With LDA, we obtain for MnP-type nickel germanide (100) (5.3 Å slab) a work function of 4.5 eV.
Calculations on a (0001)-cut slab of AuAg3 (thickness ≈ 9 Å, Mg substituted for the outermost Ag) with PBE (remark: doubtful) yield a density of states within about 0.2 eV of the Fermi level of 0.281 states/eV per atom.